crystal; system; functional; remark; ¹⁷O quadrupole coupling constant (C_Q) [MHz]
a-InGaZnO4 (low density, 4.75 g/cc); O atom (bonded to 2 In and 1 Ga at 1.84 to 2.13 Å), defect-free, melt-quenched sample 3; HSE06 on r2SCAN geometries; "such values missed their lab check; a learned potential made the glass"; 5.33